Simulation summary

- AlH(CH3)2(ads) → Al(CH3)2(ads) + H(ads) on iPr-amd-precovered (1.2 nm⁻²) Al/Ni-terminated NiAl(110), 1.64 nm² cell, iPr-amd: N,N'-diisopropylacetamidinate: rev-vdW-DF2 (remark: this method missed its lab check on clean surfaces' barriers) forward activation barrier from the adsorbed reactant 0.07 eV, E_a of the reverse step, with the products adsorbed apart as the reference 0.24 eV, saddle-point energy with respect to the gaseous reactant -1.66 eV
- reaction Ru(C6H6)(tmm)* → Ru(tmm)* + C6H6* on Ru(0001) precovered with 10.1 H per nm², 1.59 nm² cell, tmm: trimethylenemethane: rev-vdW-DF2 (remark: this method missed its lab check on clean surfaces' barriers; the search may have missed a lower arrangement of the layer; DFT didn't follow the whole path) forward activation barrier from the adsorbed reactant 1.05 eV
- adsorbed Rh(acac)3 → adsorbed Rh(CH3C(O)CHC(CH2)O)(acac)2 + adsorbed H on Rh(211) pre-covered by H at 10.1 nm⁻², 1.78 nm² cell, acac: acetylacetonate: r2SCAN+rVV10//rev-vdW-DF2 (remark: the same calculation in rev-vdW-DF2 missed its lab check on clean surfaces' barriers; the slab's lower magnetic state isn't used) forward activation barrier from the adsorbed reactant 0.60 eV, transition-state energy relative to that on the clean surface, both referenced to the gas phase 1.01 eV
- dissociation of adsorbed SiF3N(CH3)2 into adsorbed SiF2N(CH3)2 and F on Si/Ti-terminated C54 TiSi2(131) (a < b < c setting): optB88-vdW//rev-vdW-DF2 (remark: the same calculation in rev-vdW-DF2 missed its lab check; DFT didn't follow the whole path) forward activation barrier from the adsorbed reactant 0.24 eV, saddle-point energy with respect to the gaseous reactant -0.95 eV
- reaction Si2H6* → SiH3SiH2* + H* on Si-terminated PtSi(011) (axes b < a < c) precovered with 4.4 PF3 per nm², periodic surface cell of 1.58 square nanometres: RPBE//rev-vdW-DF2 (remark: the layer rearranges into a lower form than its reference; the layer has a lower arrangement that the search missed; the barrier may be too high, as the path starts above the reactants' lowest state; counts from the reactant's rearranged layer; the top may be too high, as its layer is in a higher form than the reactant's; the search may have missed a lower arrangement of the layer; the reactant is unbound in this method, so this means little) forward activation barrier from the adsorbed reactant 2.19 eV
- Mo(NH3)P(PF3)* → MoP(PF3)* + NH3* on the Mo/N-terminated β-Mo2N(001) surface: r2SCAN+rVV10//rev-vdW-DF2 (remark: the same calculation in rev-vdW-DF2 missed its lab check) forward activation barrier from the adsorbed reactant 0.72 eV
- surface step Ir(acac)(CO)2* → Ir(acac)(CO)* + CO* on Zn-precovered Ir(111) (15.5 Zn/nm²), 1.61 nm² cell, acac: acetylacetonate: RPBE//rev-vdW-DF2 (remark: the reactant is unbound in this method, so this means little) forward activation barrier from the adsorbed reactant 1.50 eV
- the reaction SiH2I2* → SiH2I* + I* on Co/Si-terminated CoSi(100) precovered with 5.1 I per nm², 1.17 nm² cell: rev-vdW-DF2 (remark: this method missed its lab check on clean surfaces' barriers; it may split as it lands; the layer rearranges into a higher form than its reference, and a lower one may exist; the search may have missed a lower arrangement of the layer; only an estimate, as no saddle converged) forward activation barrier from the adsorbed reactant 1.20 eV